r2SCAN predicts that MgZnO2 (space group Pmmn) (+3% biaxial strain in the (100) plane) has a unit-cell parameter a of 2.951 Å, a lattice parameter b of 4.359 Å, a c-axis length of 6.168 Å, a density of 5.093 g/cc, a mean nearest-neighbour (NN) spacing of 2.121 Å and a shortest bond length from Mg to its first coordination sphere of 2.109 Å.